Simulation summary

Crystal & Space group & Case & Functional & Remark & Highest-frequency Γ mode without LO–TO splitting [cm⁻¹] \\
\hline
Ca$_{10}$CuAg & I4/mmm, no. 139 & - & DFT-PBEsol & without LO-TO splitting & 186 \\
Mg3Ga2O6 & R3m & -0.8% biaxial strain in the (0001) plane & DFT (r2SCAN) & without LO-TO splitting & 710 \\